First-principles data

We ran PBEsol on the (010) facet of Fe₂Sr₃O₅ (#71) (film 3.8 angstroms in thickness) and found that its surface energy per unit area is 0.98 J/m².